Relaxed structures from a DFT study of these cases:
- the reaction Al* + TMEDA(g) → Al(TMEDA)* (TMEDA = tetramethylethylenediamine) at a top Al atom (originally bonded to 5 F) on α-AlF3(11-20)
- the reaction Al(TMEDA)* + 3 F* → Al vacancy + AlF3(TMEDA)(g) (TMEDA = tetramethylethylenediamine) at a top Al atom (originally bonded to 5 F) on α-AlF3(11-20)
- the reaction Al* + 3 F* → Al vacancy + AlF3(g) at a top Al atom (originally bonded to 5 F) on α-AlF3(11-20)
- the reaction Al* + 3 F* + TMEDA(g) → Al vacancy + AlF3(TMEDA)(g) (TMEDA = tetramethylethylenediamine) at a top Al atom (originally bonded to 5 F) on α-AlF3(11-20)
- the vacancy left by removing a top Al atom (originally bonded to 5 F) and 3 F on α-AlF3(11-20)
- the etch reaction AlF3(s) + TMEDA(g) → AlF3(TMEDA)(g) (TMEDA = tetramethylethylenediamine) of bulk AlF3 (R-3c)
- a top Al atom (originally bonded to 5 F) carrying 1 TMEDA (TMEDA = tetramethylethylenediamine) on α-AlF3(11-20)

They can include metastable forms and reference structures, such as a clean host or a free molecule. Learned potentials proposed many of the starting structures, and made any amorphous part.

A slab (Al32C6F96H16N2), relaxed in r2SCAN+rVV10 with the first 20 atoms held:
152
Lattice="11.8504 0 0 4.3882 11.694 0 0 0 30" pbc="T T F"
F 0.965 1.328 6.005
F 8.915 1.521 6.021
F 5.028 4.251 6.005
F 12.96 4.435 6.013
F 9.062 7.156 6.022
F 5.164 7.356 6.008
F 13.143 10.1 6.006
F 9.213 10.267 6
F 6.961 2.878 6.901
F 11.018 5.801 6.902
F 15.077 8.724 6.902
F 7.287 11.648 6.902
Al 1.901 1.391 7.354
Al 7.961 1.445 7.357
Al 5.964 4.315 7.354
Al 12.016 4.366 7.356
Al 10.017 7.234 7.358
Al 4.225 7.288 7.354
Al 8.283 10.21 7.353
Al 14.081 10.161 7.354
F 12.879 2.875 7.972
F 5.097 5.804 7.971
F 9.16 8.728 7.974
F 13.206 11.645 7.975
F 6.49 0.765 8.121
F 3.37 2.071 8.118
F 2.757 6.608 8.119
F 11.488 7.914 8.121
F 6.821 9.52 8.129
F 15.544 10.853 8.127
F 10.562 3.705 8.164
F 7.415 4.975 8.165
F 1.327 0.493 8.75
F 8.563 2.331 8.765
F 5.378 3.424 8.755
F 12.598 5.256 8.759
F 9.415 6.349 8.766
F 4.799 8.185 8.751
F 13.499 9.27 8.757
F 8.867 11.102 8.755
F 3.063 4.339 9.208
F 11.183 10.186 9.221
F 10.869 1.435 9.252
F 7.108 7.244 9.254
Al 3.951 2.857 9.657
Al 9.986 2.92 9.695
Al 7.992 5.759 9.695
Al 14.027 5.823 9.657
Al 6.217 8.737 9.667
Al 12.073 8.696 9.651
Al 16.147 11.636 9.665
Al 10.292 11.677 9.65
F 4.93 1.417 10.116
F 8.989 4.34 10.144
F 13.047 7.262 10.118
F 5.257 10.187 10.126
F 14.722 11.011 10.548
F 7.306 0.619 10.564
F 2.542 2.238 10.553
F 3.587 6.439 10.553
F 10.67 8.06 10.563
F 7.641 9.362 10.552
F 11.358 3.539 10.667
F 6.621 5.14 10.669
F 0.549 0.788 11.133
F 4.56 3.699 11.141
F 13.419 4.98 11.142
F 5.578 7.891 11.134
F 12.675 9.552 11.139
F 9.689 10.822 11.139
F 9.334 2.085 11.175
F 8.643 6.594 11.176
F 15.028 8.706 11.576
F 7.336 11.665 11.581
F 6.939 2.884 11.66
F 11.039 5.796 11.658
Al 7.92 1.444 12.046
Al 10.059 7.235 12.046
Al 8.26 10.199 12.019
Al 14.106 10.173 12.015
Al 1.973 1.414 12.065
Al 5.911 4.28 12.149
Al 12.067 4.4 12.148
Al 4.153 7.264 12.064
F 12.925 2.892 12.531
F 5.053 5.788 12.532
F 9.152 8.709 12.468
F 13.215 11.664 12.466
F 3.377 2.049 12.945
F 2.749 6.628 12.943
F 6.841 9.622 12.931
F 15.528 10.749 12.92
F 6.506 0.86 12.975
F 11.473 7.82 12.973
F 10.668 3.826 13.133
F 7.308 4.854 13.137
F 1.345 0.513 13.492
F 4.78 8.167 13.491
F 8.507 2.197 13.606
F 5.278 3.468 13.641
F 12.698 5.211 13.641
F 9.473 6.481 13.606
F 13.527 9.455 13.571
F 8.842 10.917 13.574
F 11.185 10.188 13.697
F 10.919 1.455 13.777
F 7.059 7.225 13.787
F 3.062 4.338 14.338
Al 6.225 8.758 14.33
Al 12.08 8.759 14.318
Al 10.288 11.615 14.32
Al 16.133 11.615 14.323
Al 9.937 2.851 14.399
Al 8.044 5.828 14.402
Al 3.818 2.717 14.614
Al 2.309 5.961 14.612
F 4.848 1.253 14.815
F 8.99 4.338 14.832
F 13.13 7.426 14.813
F 5.254 10.189 14.825
F 2.387 2.03 15.243
F 3.743 6.647 15.238
F 11.196 8.694 15.719
F 7.182 8.861 15.675
F 15.154 11.504 15.652
F 11.168 11.677 15.724
F 10.477 2.662 15.948
H 6.165 4.314 15.96
H 11.806 4.377 15.965
F 7.517 6.015 15.956
H 6.471 2.56 16.158
H 11.511 6.133 16.16
N 4.485 3.177 16.534
H 1.96 3.439 16.547
C 5.946 3.43 16.549
H 4.165 5.243 16.55
N 13.494 5.506 16.533
C 12.031 5.261 16.552
H 4.815 1.17 17.129
C 2.298 4.3 17.12
C 3.827 4.382 17.121
H 13.177 7.518 17.125
H 3.172 1.762 17.424
C 4.226 2.025 17.444
C 13.761 6.659 17.442
H 2.965 6.915 17.421
H 6.283 3.617 17.573
H 11.694 5.08 17.577
H 1.915 4.186 18.14
H 4.209 4.495 18.141
H 4.526 2.307 18.457
H 13.459 6.38 18.456

A slab (Al32C6F96H16N2), relaxed in r2SCAN+rVV10 with the first 20 atoms held:
152
Lattice="11.8504 0 0 4.3882 11.694 0 0 0 30" pbc="T T F"
F 0.965 1.328 6.005
F 8.915 1.521 6.021
F 5.028 4.251 6.005
F 12.96 4.435 6.013
F 9.062 7.156 6.022
F 5.164 7.356 6.008
F 13.143 10.1 6.006
F 9.213 10.267 6
F 6.961 2.878 6.901
F 11.018 5.801 6.902
F 15.077 8.724 6.902
F 7.287 11.648 6.902
Al 1.901 1.391 7.354
Al 7.961 1.445 7.357
Al 5.964 4.315 7.354
Al 12.016 4.366 7.356
Al 10.017 7.234 7.358
Al 4.225 7.288 7.354
Al 8.283 10.21 7.353
Al 14.081 10.161 7.354
F 12.879 2.875 7.972
F 5.097 5.804 7.97
F 9.16 8.728 7.975
F 13.206 11.645 7.975
F 6.487 0.763 8.112
F 3.367 2.071 8.127
F 2.76 6.609 8.129
F 11.491 7.915 8.113
F 6.82 9.519 8.13
F 15.544 10.852 8.131
F 10.563 3.704 8.163
F 7.415 4.975 8.163
F 1.329 0.495 8.753
F 8.563 2.331 8.763
F 5.377 3.426 8.756
F 12.599 5.254 8.76
F 9.414 6.348 8.764
F 4.797 8.184 8.754
F 13.502 9.268 8.756
F 8.865 11.104 8.753
F 3.063 4.34 9.221
F 11.183 10.186 9.215
F 10.872 1.433 9.254
F 7.104 7.245 9.254
Al 12.073 8.697 9.645
Al 10.292 11.676 9.644
Al 3.953 2.858 9.665
Al 9.987 2.919 9.691
Al 7.991 5.76 9.691
Al 14.024 5.822 9.667
Al 6.214 8.736 9.67
Al 16.151 11.636 9.67
F 4.935 1.417 10.117
F 8.989 4.339 10.14
F 13.043 7.263 10.119
F 5.258 10.186 10.129
F 7.314 0.622 10.54
F 10.663 8.057 10.54
F 2.55 2.24 10.571
F 3.577 6.439 10.572
F 7.637 9.366 10.55
F 14.729 11.006 10.553
F 11.357 3.53 10.669
F 6.621 5.149 10.669
F 0.555 0.785 11.143
F 4.571 3.699 11.148
F 13.407 4.98 11.149
F 5.572 7.894 11.144
F 12.68 9.552 11.133
F 9.685 10.821 11.131
F 9.34 2.083 11.169
F 8.637 6.596 11.169
F 6.956 2.9 11.645
F 11.02 5.778 11.645
F 15.027 8.702 11.606
F 7.338 11.671 11.602
Al 7.918 1.446 12.024
Al 10.059 7.233 12.024
Al 8.26 10.197 12.018
Al 14.105 10.176 12.021
Al 1.975 1.419 12.083
Al 4.152 7.259 12.085
Al 5.927 4.287 12.15
Al 12.05 4.391 12.15
F 12.917 2.891 12.541
F 5.061 5.787 12.541
F 9.152 8.704 12.456
F 13.214 11.669 12.457
F 6.487 0.863 12.916
F 11.49 7.815 12.916
F 6.839 9.611 12.925
F 15.525 10.761 12.929
F 3.362 2.068 12.979
F 2.765 6.609 12.98
F 10.663 3.804 13.153
F 7.314 4.872 13.152
F 1.345 0.537 13.525
F 4.783 8.139 13.527
F 8.485 2.193 13.588
F 5.296 3.472 13.639
F 12.679 5.207 13.639
F 9.493 6.487 13.588
F 13.525 9.465 13.578
F 11.181 10.186 13.597
F 8.838 10.91 13.575
F 10.921 1.457 13.818
F 7.058 7.221 13.812
Al 6.236 8.763 14.338
Al 12.056 8.764 14.272
Al 10.307 11.609 14.271
Al 16.134 11.609 14.341
Al 9.898 2.829 14.415
F 3.062 4.339 14.367
Al 8.079 5.849 14.413
Al 3.859 2.732 14.637
Al 2.265 5.946 14.638
F 4.896 1.259 14.786
F 8.99 4.341 14.823
F 13.081 7.42 14.786
F 5.26 10.185 14.818
F 2.496 1.997 15.349
F 3.627 6.679 15.352
F 11.096 8.72 15.621
F 11.268 11.652 15.621
F 7.194 8.884 15.679
F 15.185 11.487 15.687
H 12.871 3.391 15.883
H 5.1 5.285 15.885
F 10.257 2.557 16.002
H 6.407 4.072 15.956
H 11.564 4.606 15.951
F 7.71 6.12 15.998
C 12.461 4.231 16.437
C 5.509 4.447 16.441
N 4.536 3.333 16.506
N 13.435 5.344 16.504
H 6.115 1.906 16.633
H 11.856 6.773 16.629
C 5.234 2.202 17.19
C 12.735 6.474 17.188
H 4.56 1.351 17.275
H 2.676 2.848 17.349
H 13.41 7.323 17.277
C 3.396 3.658 17.436
H 12.179 3.9 17.441
H 5.79 4.78 17.444
C 2.721 5.017 17.437
H 3.442 5.827 17.353
H 5.538 2.528 18.188
H 12.428 6.145 18.184
H 3.828 3.602 18.441
H 2.287 5.071 18.441
